Calculated properties

Compound	System	Method	Remark	Electron Schottky barrier height with polarization pointing away from the interface [eV]	Schottky barrier for electrons Φ_Bn (P toward the contact) [eV]	Hole Schottky barrier height with polarization pointing away from the interface [eV]	E_F − E_V at the interface that the polarisation points towards [eV]
FE Hf0.5Zr0.5O2(111) (Pca2_1) between (111)-oriented platinum plates with no voltage across them	6 cation planes thick, ordered alloy, fcc Pt strained to fit the film, abrupt single-domain model, polarization counted from cubic fluorite, with 1 O removed for each outermost cation at its top interface, polarized away from the top interface	PBEsol on r2SCAN+rVV10 geometries	the same calculation in HSE06 missed its lab check	1.41	2.08	2.64	1.98
short-circuited RuAl(110)/Hf0.5Zr0.5O2(001)/RuAl(110) capacitor with a ferroelectric Pca2_1 film	8 cation planes thick, ordered alloy, CsCl-type RuAl strained to fit the film, abrupt single-domain model, polarization counted from cubic fluorite, with 1/2 O added and 1/2 H added for each outermost cation at its top interface, polarized toward the top interface	PBEsol on r2SCAN+rVV10 geometries	the same calculation in HSE06 missed its lab check	1.39	1.63	2.65	2.40
Mo(110)/w-Al0.67Sc0.33N(0001)/Mo(110) capacitor in short circuit	8 cation planes thick, ordered alloy with zigzag chains of the rarer cation, bcc Mo strained to fit the film, abrupt single-domain model, with Ta in place of the metal of the electrode's first plane at its top interface, polarized away from the top interface	LDA on r2SCAN+rVV10 geometries	the same calculation in HSE06 missed its lab check	0.53	1.16	2.31	1.68
a shorted capacitor of wurtzite Al0.67Sc0.33N (0001) on Pt(111) and under Nb-ended NbN(111)	8 cation planes thick, ordered alloy with zigzag chains of the rarer cation, fcc Pt and rock-salt NbN strained to fit the film, abrupt single-domain model, polarized toward the top interface	HSE06 band edges on the r2SCAN+rVV10 line-up	this method missed its lab check; the top electrode is strained by up to 5.0%; a band edge is near the Fermi level in r2SCAN+rVV10, so carriers may spill into the film	1.94	0.58	1.88	3.24
Pt(111)/w-AlN(0001)/Pt(111) capacitor in short circuit	8 cation planes thick, fcc Pt strained to fit the film, abrupt single-domain model, with 1/3 N removed for each outermost cation at its top interface, polarized away from the top interface	PBEsol with a finer k-mesh on r2SCAN+rVV10 geometries	the same calculation in HSE06 missed its lab check; an electrode reconstructed	2.42	2.93	1.81	1.30
polar Pca2_1 HfO2(111) slab between the (0001) faces of two cobalt electrodes shorted together	monodomain layer 6 cation planes thick, abrupt junctions, hcp Co strained to be commensurate with it, P taken as the difference from cubic fluorite	PBEsol with a finer k-mesh on r2SCAN+rVV10 geometries	the same calculation in HSE06 missed its lab check; an electrode reconstructed	1.70	1.80	2.67	2.57
(001)-oriented polar orthorhombic ZrO2 (space group Pca2_1) between short-circuited nitrogen-terminated ZrN(111) electrodes	8 cation planes thick, rock-salt ZrN strained to fit the film, single domain, polarization counted from cubic fluorite	r2SCAN+rVV10	the same calculation in HSE06 missed its lab check; the electrode is strained by up to 6.2%; an electrode reconstructed; an interface reacted	2.08	1.40	2.39	3.07
a shorted capacitor of wurtzite ZnO (0001) between RuAl(110) electrodes	8 cation planes thick, CsCl-type RuAl strained to fit the film, abrupt single-domain model	RPBE on r2SCAN+rVV10 geometries	the same calculation in HSE06 missed its lab check; the electrode is strained by up to 6.2%; an electrode reconstructed; carriers spilled into the film in r2SCAN+rVV10, so barriers and fields reflect a pinned band edge, not the interface	-1.01	0.08	1.92	0.83
a shorted capacitor of polar (Pca21) HfO2 (111) between Ni(111) electrodes	6 cation planes thick, fcc Ni strained to fit the film, abrupt single-domain model, polarization counted from cubic fluorite	HSE06 band edges on the r2SCAN+rVV10 line-up	this method missed its lab check	2.31	2.39	3.80	3.72
polar Pca2_1 ZrO2(001) slab between the (110) faces of two tungsten electrodes shorted together	8 cation planes thick, bcc W strained to fit the film, abrupt single-domain model, polarization counted from cubic fluorite, with 1 O removed for each outermost cation at its top interface, polarized away from the top interface	PBEsol with a finer k-mesh on r2SCAN+rVV10 geometries	the same calculation in HSE06 missed its lab check	1.07	1.65	2.78	2.20